Calculated properties

PtTiSSe3 (Pm, no. 6), +1.5% biaxial strain in the (100) plane / r2SCAN+D3(BJ) / calculated direct band gap: 0.485 eV
Cs5H4F (C2/m, no. 12) / HSE06 / calculated direct band gap: 3.634 eV
HgAg2Br2I2 (P1, no. 1) / HSE06 / calculated direct band gap: 2.360 eV
SnSi4O9 (C2, no. 5) / HSE06 / calculated direct band gap: 4.574 eV
Pb2Sn2SSe3 (R3m, no. 160) / HSEsol (remark: doubtful: the gap is so narrow that the bands may be crossed or inverted) / calculated direct band gap: 0.069 eV
AlB2P2As (I-4m2, no. 119), +2% biaxial strain in the (001) plane, other dimensions held / HSE06 / calculated direct band gap: 1.494 eV
TiLiCsF6 (P312, no. 149) / MS2 / calculated direct band gap: 5.525 eV
C2INO (P-1, no. 2) / DD-RSH-CAM / calculated direct band gap: 5.674 eV
antimonselite (antimony(III) selenide), -1% biaxial strain in the (100) plane / HSE06+D3 / calculated direct band gap: 1.424 eV / E_strained − E_unstrained: 1.282 meV per atom / average of the two in-plane principal stresses (tension taken as positive): -0.695 GPa [observed: unstrained Sb2Se3 (Pnma): smallest direct gap 1.22 eV]
KBrI2 (P63/mmc, no. 194) / GW (G0W0 from r2SCAN) / calculated direct band gap: 4.041 eV
Sn3GeS2Se6 (P3m1), -2.4% uniaxial strain along [1-100] / r2SCAN+D3(BJ) (remark: doubtful: the gap is so narrow that the bands may be crossed or inverted) / calculated direct band gap: 0.638 eV
Sc4Se3SCl4 (Fmm2, no. 42) / TASK / calculated direct band gap: 2.538 eV
AlB4N5 (R3m) / LMBJ / calculated direct band gap: 5.510 eV
Ga3BP4 (R3m, no. 160), at 10 GPa / LDA / calculated direct band gap: 0.909 eV
zinc tantalate (ZnTa2O6) (C2/m, no. 12), on the lattice of CdTa2O6 / RS-DDH / calculated direct band gap: 6.410 eV [observed: unstrained ZnTa2O6 (Pbcn): band gap 4.36 eV]
IrTaSi (F-43m, no. 216) / GW (G0W0 from HSE06) / calculated direct band gap: 2.149 eV
Zr2Pt2GeSn (R3m) / WC / calculated direct band gap: 1.400 eV
K3Rb3TeS2Se3 (R3, no. 146), +0.75% uniaxial strain along [1-100] / PBEsol / calculated direct band gap: 1.003 eV
InHCl (I4/mmm, no. 139), at 4 GPa / HSE06 / calculated direct band gap: 3.196 eV
α-tin(II) sulfide, +3% biaxial strain in the (100) plane / r2SCAN / calculated direct band gap: 1.581 eV [observed: unstrained SnS (orthorhombic, Pnma): smallest direct gap 1.3 eV (bulk)]
TaLi7O6 (R3, no. 146), +2.4% uniaxial strain along [0001], other dimensions held / GW (G0W0 from PBE) / calculated direct band gap: 6.896 eV
zinc zirconate (ZnZrO3) (Pnma, no. 62) / revTPSS / calculated direct band gap: 3.156 eV
Al2AsSb (R3m), +1% uniaxial strain along [11-20], other dimensions held / MGGAC / calculated direct band gap: 1.659 eV
YGaO2S (P4mm), on the lattice of YAlO2S / DSH / calculated direct band gap: 4.563 eV